initially bare wurtzite ZnO(10-10) with 4.5 O/nm² each replaced by 2 Cl, reaction O(surface) + Cl2(g) → 2 Cl(surface) + 1/2 O2(g), 1.34 nm² cell by rev-vdW-DF2//r2SCAN+rVV10 (remark: not checked against measurements; a rebuilt layer, which a real surface needn't reach) -> average reaction energy from zero to this coverage -1.45 eV